DFT results

r2SCAN on HSE06 geometries predicts that the Y–Li complex (Y_Al–Li_Al) in AlN (charge -1, spin 1/2, about Cs symmetry, nucleus: Al with 4 N at 1.84 to 1.91 Å, 4.67 Å from the atom with the most spin, mean of 2 alike) has a ²⁷Al nuclear quadrupole coupling constant (NQCC) of -3.55 MHz and a Voronoi atomic spin population ρ of 0.004 electrons.
DD-PBE0 on HSE06 geometries gives the vacancy–N complex (V_Al–N_O) in theta-Al₂O₃ (charge -2, spin 1, on the Al site with 4 O at a mean 1.77 Å and the O site with 3 Al at a mean 1.83 Å, about Cs symmetry, nucleus: Al with 4 O at 1.75 to 1.81 Å, 4.05 Å from the atom with the most spin) a ²⁷Al nuclear quadrupole coupling constant (NQCC) of 6.03 MHz and a Voronoi atomic spin population ρ of 0.005 electrons.